First-principles data

B occupying an interstitial site under the Al-terminated (110) surface of gamma-TiAl, indices of the four-atom cell, 1.5 B atoms/nm², most stable site 2.15 to 5 Å deep by rev-vdW-DF2 → B z-coordinate relative to the top atoms of the clean slab (positive towards vacuum) -5.49 angstrom, B–Al NN distance 2.09 angstrom, B–Ti NN distance 2.10 angstrom, Bader charge on B -2.44 e